Simulation summary

Sc$_{2}$GeSb in #166, on the lattice of Sc2SnSb | r²SCAN | mean distance to the nearest neighbour 2.903 Å | mean distance from the Ge site to its 6 nearest neighbours 2.854 Å
Ta$_{3}$NbNi$_{2}$ in #42 | MACE-MPA-0 (machine-learned potential) | bulk modulus 225 GPa